{"formula": "a C dangling bond (backed by three Si, a C adatom over a second-layer C) with added H near the interface of SiO2 on the polar faces of 4H-SiC (model 2)", "case": "0.4 Å into the amorphous SiO2 from interface 1, the Si face, (0001), of 4H-SiC against SiO2", "xc": "TASK", "remark": "one site in one model; a metastable level in HSE06; a lower structure may be missing; the defect moves or rebonds away from this site; the same calculation in HSE06 missed its lab check", "defect level (+2/+1) above E_V of 4H-SiC [eV]": 1.26}